With HISS, we obtain for an O vacancy with added NH near the interface of Al2O3 on cation-terminated In0.5Ga0.5As(001) (0.1 Å into the In0.5Ga0.5As from interface 1, the upper cation-terminated (001) face of In0.5Ga0.5As against Al2O3) (remark: one site in one model; includes a wider rearrangement of the stack; not checked against measurements) a passivation reaction energy (negative if exothermic) exchanging atoms with N2 molecules and H2 molecules (Fermi level at mid-gap of In0.5Ga0.5As) of -0.92 eV and a passivation reaction energy (negative if exothermic) from NH3, releasing H2 (Fermi level at mid-gap of In0.5Ga0.5As) of 0.30 eV. With r2SCAN, we obtain for an O vacancy with added NH near the interface of SiO2 on relaxed Si0.25Ge0.75(001) (0.0 Å into the amorphous SiO2 from interface 1) (remark: one site in one model; not checked against measurements) a passivation reaction energy (negative if exothermic) exchanging atoms with N2 molecules and H2 molecules (Fermi level at mid-gap of Si0.25Ge0.75) of -1.82 eV and a passivation reaction energy (negative if exothermic) from NH3, releasing H2 (Fermi level at mid-gap of Si0.25Ge0.75) of -0.83 eV.